Calculated properties

Ni2Co3Ru (11-20) surface (P3m1, trigonal), t_film = 3.8 Å by PBEsol => specific surface energy 2.91 J/m²
vacancy-ordered double perovskite SnCs2Cl6 (111) surface, t_film = 17.9 Å by r²SCAN+rVV10 (remark: doubtful: it includes the strain energy of another functional's geometry) => specific surface energy 0.16 J/m²
TaSiC2 (11-20) surface (P63mc, hexagonal), t_film = 4.8 Å by MACE-MPA-0 (machine-learned potential) => specific surface energy 1.78 J/m²
delta-TiH2 (111) surface, t_film = 12.8 Å by PBE => specific surface energy 1.30 J/m²
NiPtGe2 (010) surface (P21/c, monoclinic), t_film = 8.9 Å by PET-OMat-S (machine-learned potential) => specific surface energy 0.91 J/m²
Cd2HgS2Se (11-20) surface (P3m1, trigonal), t_film = 4.3 Å by PBE => specific surface energy 0.20 J/m²
Hg5Se4Te (100) surface (I-4m2, tetragonal), t_film = 6.6 Å by MACE-MPA-0 (machine-learned potential) => specific surface energy 0.13 J/m²
HfWO4 (Cmmm), (010) surface, 13.9 Å film by MACE-MPA-0 (machine-learned potential) => specific surface energy 0.96 J/m²